[SevenNet-l3i5 (machine-learned potential)] AlIn4P4Sb (Imm2) (remark: without LO-TO splitting): highest phonon wavenumber at q = 0 (without LO–TO splitting) = 382 1/cm
[rVV10] C10H22MnN4O16P4 (P-1), pressure: 7.5 GPa (remark: without LO-TO splitting): highest phonon wavenumber at q = 0 (without LO–TO splitting) = 3407 1/cm
[MACE-MPA-0 (machine-learned potential)] O8Ta3Zn2 (C2/m) (remark: without LO-TO splitting): highest phonon wavenumber at q = 0 (without LO–TO splitting) = 617 1/cm
[GGA-PBEsol] La3Ni2Ge2 (Immm) (remark: without LO-TO splitting): highest phonon wavenumber at q = 0 (without LO–TO splitting) = 225 1/cm
[PET-OMat-S (machine-learned potential)] AuCo2PdPt4 (P4mm) (remark: without LO-TO splitting): highest phonon wavenumber at q = 0 (without LO–TO splitting) = 237 1/cm
[HSE06 hybrid DFT] Cu2Mg2Sr (I4/mmm) (remark: without LO-TO splitting): highest phonon wavenumber at q = 0 (without LO–TO splitting) = 242 1/cm
[GGA-PBEsol] Bi2SeSr4 (I4/mmm) (remark: without LO-TO splitting): highest phonon wavenumber at q = 0 (without LO–TO splitting) = 262 1/cm
[SevenNet-l3i5 (machine-learned potential)] AlF6Li (Fm-3m) (remark: without LO-TO splitting): highest phonon wavenumber at q = 0 (without LO–TO splitting) = 547 1/cm